{"formula": "CeRuRh", "sg": "Imma", "xc": "linear response in PBEsol", "electron-phonon interaction constant λ": 0.54}
{"formula": "orthorhombic Ga3Si5P2", "sg": "#51", "case": "no spin", "xc": "r2SCAN meta-GGA", "cell volume per atom [A^3/atom]": 20.6}
{"formula": "SrMg2Ge2O7", "sg": "C2/c", "case": "no spin", "xc": "r2SCAN meta-GGA", "mass density [g/cm³]": 4.06, "cohesive energy [eV per atom]": 5.24}
{"formula": "orthorhombic potassium dihydrogen phosphate", "sg": "#43", "xc": "r2SCAN+rVV10", "pressure coefficient of the mean refractive index [10⁻³ per GPa]": 11.41, "largest stress-optical coefficient [per TPa]": 14.4, "largest longitudinal-mode acousto-optic figure of merit [10⁻¹⁵ s³/kg]": 4.58, "Brillouin figure (n⁷p²/ρv)_max [10⁻⁹ m² s/kg]": 140.3}
{"formula": "Ta3Nb3Te8", "sg": "P-6", "xc": "r2SCAN+rVV10", "maximum plasma frequency [eV]": 2.97, "plasma frequency anisotropy ωp,max/ωp,mid": 5.2}
{"formula": "monoclinic SrCdSn2O6", "sg": "#12", "xc": "HSE06 hybrid DFT", "E_form [eV per atom]": -1.80}
{"formula": "orthorhombic tellurium dichloride", "sg": "#34", "xc": "r2SCAN+D4", "mass density [g/cm³]": 3.68, "formation energy with respect to competing phases [meV/atom]": 199}
{"formula": "monoclinic CaMnHgP2", "sg": "#11", "xc": "r2SCAN+rVV10", "calculated Eg (direct) [eV]": 0.41}